gaseous Hf(NMe2)3, name: tris(dimethylamido)hafnium by PBE0-D3(BJ)//ωB97X-D3(BJ) (remark: not checked against measurements) → IE_v 5.42 eV, adiabatic ionisation energy 5.24 eV